Computed values

According to transition-state theory on r2SCAN+rVV10, the reaction CH3* + H* → CH4(g) (recombinative desorption) at two bonded surface atoms (Ga-CH3 and N-H) on otherwise bare Al0.5Ga0.5N(10-10) (1.27 nm² simulation cell) (remark: this method missed its lab check on barriers; one random arrangement of the alloy) has a common logarithm of the reaction rate constant over the barrier (s⁻¹) at T = 700 °C of 1.5, a common logarithm of the reaction rate constant over the barrier (s⁻¹) at T = 900 °C of 3.5 and a common logarithm of the reaction rate constant over the barrier (s⁻¹) at T = 1100 °C of 4.9.